Q: What does r2SCAN+rVV10, from the Fermi surface give for tetragonal NbMo2Al (space group P42/mmc, tetragonal)?
A: The mean plasma frequency is 3.00 eV.

Task: estimate the r2SCAN, from the Fermi surface result for orthorhombic KTi3Bi3Te (space group Fmm2, orthorhombic).
Answer: mean plasma frequency 2.03 eV

Task: estimate the r2SCAN+rVV10, from the Fermi surface result for Ca7TlIn2N2 (space group Cmmm).
Answer: mean plasma frequency 3.23 eV

Task: estimate the r2SCAN, from the Fermi surface result for orthorhombic YNbCo2Ge4 (space group Immm, orthorhombic).
Answer: mean plasma frequency 2.58 eV

Task: estimate the r2SCAN+rVV10, from the Fermi surface result for rhombohedral Cs6PtPb8 (space group R-3, rhombohedral).
Answer: mean plasma frequency 1.68 eV

Q: What does r2SCAN, from the Fermi surface give for hexagonal Ca2Y3Ge3 (space group P63/mcm, hexagonal)?
A: The mean plasma frequency is 1.00 eV.

Task: estimate the r2SCAN, from the Fermi surface result for tetragonal BaMg4Ge3 (space group P4/mmm, tetragonal).
Answer: mean plasma frequency 1.06 eV

Q: What does r2SCAN, from the Fermi surface give for BaPaNi2P2 (space group P-3m1)?
A: The mean plasma frequency is 1.88 eV.

Q: What does PBEsol, from the Fermi surface give for Ba3IrN3 (space group P63/m)?
A: The mean plasma frequency is 2.14 eV.

Q: What does r2SCAN, from the Fermi surface give for orthorhombic CuSe2 (space group Pnnm, orthorhombic)?
A: The mean plasma frequency is 4.74 eV.
When CuSe2 (phase not stated) is measured, the plasma energy is 5.4 eV (approximate, free-carrier part with interband transitions removed, reflectivity Drude-oscillator fit).

Q: What does r2SCAN+rVV10, from the Fermi surface give for orthorhombic NiRhBi6 (space group Pmc21, orthorhombic)?
A: The mean plasma frequency is 3.40 eV.

Q: What does r2SCAN, from the Fermi surface give for orthorhombic YNiGe2 (space group Cmcm, orthorhombic)?
A: The mean plasma frequency is 4.54 eV.

Q: What does r2SCAN+rVV10, from the Fermi surface give for hexagonal PrPt4B (space group P6/mmm, hexagonal)?
A: The mean plasma frequency is 3.93 eV.

Task: estimate the r2SCAN+rVV10, from the Fermi surface result for tetragonal CsIn2Bi2 (space group I4/mmm, tetragonal).
Answer: mean plasma frequency 3.45 eV

Q: What does r2SCAN+rVV10, from the Fermi surface give for tetragonal Y2Mg2Ru (space group I4/mmm, tetragonal)?
A: The mean plasma frequency is 4.46 eV.

Task: estimate the r2SCAN+rVV10, from the Fermi surface result for monoclinic BaSi3 (space group P21/m, monoclinic).
Answer: mean plasma frequency 3.23 eV

Task: estimate the r2SCAN, from the Fermi surface result for cubic ThB12 (space group Fm-3m, cubic).
Answer: mean plasma frequency 5.89 eV

Task: estimate the r2SCAN+rVV10, from the Fermi surface result for monoclinic WReTe2 (space group Pm, monoclinic).
Answer: mean plasma frequency 1.76 eV

Task: estimate the r2SCAN+rVV10, from the Fermi surface result for tetragonal Hf2GeSiTe2 (space group P-4m2, tetragonal).
Answer: mean plasma frequency 3.59 eV

Task: estimate the r2SCAN, from the Fermi surface result for D019 Fe3Sn (space group P63/mmc).
Answer: mean plasma frequency 5.14 eV

Task: estimate the PBE, from the Fermi surface result for L12 Ni3Sn (space group Pm-3m, cubic).
Answer: mean plasma frequency 1.56 eV

Q: What does r2SCAN+rVV10, from the Fermi surface give for orthorhombic Li5Ir2PdPt2 (space group Amm2, orthorhombic)?
A: The mean plasma frequency is 5.07 eV.

Q: What does r2SCAN, from the Fermi surface give for orthorhombic Zr3Co (space group Cmcm, orthorhombic)?
A: The mean plasma frequency is 1.99 eV.

Q: What does r2SCAN, from the Fermi surface give for trigonal Ti28Al16N17 (space group P3m1, trigonal)?
A: The mean plasma frequency is 3.06 eV.

Q: What does r2SCAN, from the Fermi surface give for 4Hb-TaS2?
A: The mean plasma frequency is 3.53 eV.

Task: estimate the r2SCAN+rVV10, from the Fermi surface result for Ti2GaO (space group P63/mmc).
Answer: mean plasma frequency 2.77 eV

Task: estimate the r2SCAN, from the Fermi surface result for orthorhombic Ca2LaPd (space group Pnma, orthorhombic).
Answer: mean plasma frequency 1.75 eV

Q: What does r2SCAN, from the Fermi surface give for tetragonal Cs3Rh6Bi2As4 (space group I4/mmm, tetragonal)?
A: The mean plasma frequency is 3.05 eV.

Q: What does PBEsol, from the Fermi surface give for tetragonal Hf3Ir (space group I-42m, tetragonal)?
A: The mean plasma frequency is 1.92 eV.

Task: estimate the r2SCAN+rVV10, from the Fermi surface result for hexagonal PrPt6B2 (space group P6/mmm, hexagonal).
Answer: mean plasma frequency 5.50 eV

Q: What does r2SCAN+rVV10, from the Fermi surface give for Y3Ni4B4C3 (space group I4/mmm)?
A: The mean plasma frequency is 3.20 eV.

Q: What does r2SCAN, from the Fermi surface give for NiAs-type NbS?
A: The mean plasma frequency is 6.36 eV.